Simulation summary

The (111) facet of FeIr3 (Pm-3m) was studied in r2SCAN (remark: on (111), O next to Fe, H to Ir), where its dissociation barrier of adsorbed H2O (r2SCAN) equals 0.87 eV, its H2O dissociation barrier starting from the gas-phase molecule at the r2SCAN level equals 0.40 eV, its r²SCAN co-adsorption energy of adjacent H2O fragments equals -0.25 eV and its transition-state (TS) energy for H2O splitting at the r2SCAN level equals 0.397 eV.